First-principles data

HCOO adsorbed on Ir(111) precovered with 1.9 (Cp) per nm², 1.61 nm² cell
functional: rev-vdW-DF2
remark: this method missed its lab check on clean surfaces; the layer has a lower arrangement that the search missed; the clean surface's cell may differ in width
adsorption energy difference from the bare surface (positive if weaker): 0.04 eV

Mo((CH3)3CN)2Cl2 adsorbed on Mo(110) precovered with 9.1 CO per nm², cell cross-section 1.75 nm^2
functional: rev-vdW-DF2
remark: this method missed its lab check on clean surfaces; the surface itself rearranges; the layer rearranges into a higher form than its reference, and a lower one may exist; it may split as it lands; a ligand has nearly left the adsorbed molecule; an adsorbed state may be short-lived
adsorption energy difference from the bare surface (positive if weaker): 3.06 eV